Computed values

Within MS2, NbSnSe2Te2 in P-6m2 (at 3 GPa) is found to have a density of states within about 0.2 eV of the Fermi level of 0.479 states/eV per atom.